DFT-r2SCAN run on a Si vacancy with added 4 H near the interface of HfSiO4 on Si(001), 3.1 Å into the Si from interface 1, the upper (001) face of Si against HfSiO4 (remark: one site in one model; this method missed its lab check) finished: silicon-hydrogen bond length, charge state 0 = 1.496 Å, ωe of the Si-H stretch, charge state 0 = 2151 cm^-1, fundamental Si-H stretch frequency (anharmonic), charge state 0 = 2077 cm^-1, harmonic Si-D stretch wavenumber at charge state 0 = 1548 cm^-1, anharmonically corrected Si-D stretch wavenumber for charge state 0 = 1509 cm^-1
DFT-r2SCAN run on an O vacancy with added H near the interface of monoclinic HfO2(001) on amorphous SiO2, 2.0 Å into the amorphous SiO2 from interface 1 (remark: one site in one model; this method missed its lab check) finished: silicon-hydrogen bond length, charge state +1 = 1.462 Å, ωe of the Si-H stretch, charge state +1 = 2312 cm^-1, fundamental Si-H stretch frequency (anharmonic), charge state +1 = 2241 cm^-1, harmonic Si-D stretch wavenumber at charge state +1 = 1663 cm^-1, anharmonically corrected Si-D stretch wavenumber for charge state +1 = 1627 cm^-1